Computed values

- step in which adsorbed CH3NCH and adsorbed O react to give adsorbed CH3NC and adsorbed OH on Ni(111): harmonic transition-state theory on optB88-vdW//rev-vdW-DF2 (remark: the same calculation in rev-vdW-DF2 missed its lab check on barriers) log10 of the forward rate constant in s⁻¹ (200 °C, per site at unit coverages) 0.9, log10 of the forward rate constant in s⁻¹ (300 °C, per site at unit coverages) 3.3, log10 of the forward rate constant in s⁻¹ (400 °C, per site at unit coverages) 4.9, log10 of the backward rate constant in s⁻¹ (300 °C, per site at unit coverages) 1.0
- protonolysis reaction YCl3 + (CH3)2NNH2 → Y(CH3N(CH3)NH)Cl2 + HCl in the gas phase: r2SCAN-D4//ωB97X-D3(BJ) (remark: the same calculation in ωB97M-V missed its lab check on transition metals' reaction enthalpies) reaction enthalpy at 298 K 40.8 kJ/mol
- (100) ScF3 at the fivefold site, ligand transfer F* + SiCl(CH3)3 → Cl* + SiF(CH3)3, which hands Cl to a top Sc atom (originally bonded to 5 F), 1.62 nm² supercell: r2SCAN+rVV10 (remark: this method missed its lab check on barriers; a more strongly bound state lies off this path) overall barrier (largest rise from any state to a later one, desorption included) 0.88 eV
- amorphous In2O3, O atom (bonded to 4 In; 2.64 Å from the defect) at interstitial H (charge +1; as a hydroxyl; nearest metals In at 2.6 Å, In at 2.6 Å, In at 2.6 Å, In at 2.7 Å and In at 2.8 Å): HSE06 on r2SCAN geometries (remark: such values missed their lab check; a learned potential made the glass; the sign means little, as η is near 1) quadrupole coupling C_Q of ¹⁷O -2.14 MHz